Simulation summary

Q: What does r²SCAN give for interstitial gallium atom at the Frank partial dislocation bounding an extrinsic stacking fault in cubic Si in Fd-3m (Burgers vector 1/3⟨111⟩, line along ⟨110⟩, fault plane (111), core structure: 5/7 ring, with every atom fourfold, one defect per 15.4 Å of line)?
A: The shortest interatomic distance to Ga at the core in charge state +1 is 2.31 angstrom, the Löwdin Q(Ga), core site, charge state +1 is 0.10 e, the core-centre distance of the minimum-energy site, charge +1 is 2.2 angstrom and the percentage excess in Voronoi volume, in the pristine core, at its preferred site in charge state +1 is 2.4 %.